Crystal; Symmetry; System; Functional; Remark; top zone-centre optical mode [cm⁻¹]
Nb2IrNiSi2; R-3m; -; MACE-MPA-0 (machine-learned potential); without LO-TO splitting; 243
PtCu; #123; pressurized to 6 GPa; PET-OMat-S (machine-learned potential); without LO-TO splitting; 238